First-principles data

Crystal; Case; Functional; Remark; Core-level Cu 2p3/2 binding energy (from the Fermi level, calibrated to one measured line) [eV]; Core-level Cu 2p3/2 binding-energy shift (relative to the substrate's own line) [eV]
clean (111) surface of copper; "surface Cu atom (bonded to 9 Cu, and to P of the adsorbate; 0.1 Å above the adsorbate-free surface's top heavy atom) beside intact adsorbed PF3, θ = 1.14 nm⁻²"; PBEsol ΔSCF on r2SCAN+rVV10 geometries; its lab check passed, but had no case like this; 933.43; 0.62